An O atom (bonded to H and C, and to La of the surface; donating an H bond to O) of intact adsorbed hexafluoroacetylacetone (enol) on hydroxyl-terminated hexagonal La2O3(0001) with a surface OH density of 10.0 nm⁻² (surface concentration Γ = 0.83 nm⁻²) was studied in r2SCAN on r2SCAN+rVV10 geometries (remark: one of several forms of this termination; the surface is metastable, as it has a lower form; a bond of the surface opens), where its Bader charge on O in the ground state equals -1.25 e.
Within PBEsol on r2SCAN geometries, vanadium in place of an tantalum atom in amorphous Cu50Ta50 (unweighted average over sites) (remark: the same calculation in r2SCAN missed its lab check; a learned potential made the glass; only 2 sites gave a value; sites were chosen for an easy hop of the host's atom) is found to have a vacancy-hop activation energy relative to Ta self-diffusion (migration barrier difference minus binding energy) of 0.42 eV.